Q: What does HSE give for tetragonal Ca₂AuGa(110) surface [P4/mmm, #123] (7.6-Å-thick slab) (remark: doubtful)?
A: The electron work function is 3.25 eV.

Task: estimate the PBEsol+DMFT result for bismuth on the selenium site (Bi_Se) (next to 1 Pt and 2 Sn) in monoclinic VSn₂PtSe₈ [P2/m, #10] (sublattice concentration 1/16).
Answer: largest screened d-shell local moment in the paramagnetic phase 2.066 μ_B and maximum equal-time d-shell moment 2.470 μ_B

Task: estimate the MS-B86bl result for selenium on the antimony site (SeSb) in orthorhombic GaAl₃N₂Sb₂ [Cmm2, #35] (sublattice concentration 1/8) (remark: doubtful: it includes the strain energy of another functional's geometry).
Answer: energy of substitution -0.77 eV

Task: estimate the GGA-PBEsol result for Y substituting for Mo in D019 MoCo3 [P63/mmc] (1 in 6).
Answer: DOS within ~0.4 eV of E_F 1.009 states/eV per atom, net spin magnetisation per cell 0.001 μ_B and maximum site-projected spin moment 0.000 μ_B